Computed values

Formula & Space group & System & Functional & Remark & Surface energy σ [J/m²] & observed \\
\hline
Cu2Be7SnTe10 & P-421m & (110) surface & r²SCAN & may be polar & 0.38 & - \\
γ-FeO(OH) & Cmc2_1, orthorhombic & (061) surface plane & r2SCAN+U+rVV10 & may be polar & 0.87 & FeO(OH) (lepidocrocite (γ), Cmcm): mean surface energy 0.62 J/m² (surface enthalpy, unhydrated surface) \\
(10-11)-oriented CsKAs surface & P6_3/mmc, hexagonal & - & r2SCAN+rVV10 & may be polar & 0.25 & - \\
(210)-oriented DyPdAgZn surface & F-43m, cubic & - & GGA-PBEsol & - & 1.11 & - \\
Zr2Se5S & Pm & (001) surface & r2SCAN+rVV10 & - & 0.17 & - \\
(110)-oriented La12Ni5Bi surface & Immm, orthorhombic & no spin & r²SCAN & - & 0.73 & - \\
CdZnSi2As4 & I-4 & (110) surface & r²SCAN & - & 0.68 & - \\
ScAsTe3 & C2/m & (100) surface & r2SCAN+rVV10 & - & 0.21 & - \\
defect chalcopyrite ZnGa2Se4 & I-4 & (103) surface & r2SCAN+rVV10 & - & 0.67 & - \\
BiSc2O2 & I4/mmm & (103) surface & r²SCAN & - & 0.81 & - \\
(010)-oriented CaV4O11 surface & Cmcm, orthorhombic & - & r²SCAN & - & 0.28 & - \\
(211)-oriented TiMnCo4Zn2 surface & P4/mmm, tetragonal & - & GGA-PBEsol & - & 2.61 & - \\
WOI4 & I4/m & (110) surface & r²SCAN & - & 0.05 & - \\
(100)-oriented Sc3CoGa2Al9 surface & P4/mmm, tetragonal & no spin & r²SCAN & - & 1.57 & - \\
Ba2Sn & C2/m & (100) surface & r²SCAN & - & 0.40 & - \\
(20-1)-oriented Mo3C2 surface & C2/m, monoclinic & - & DFT-LDA & - & 2.79 & - \\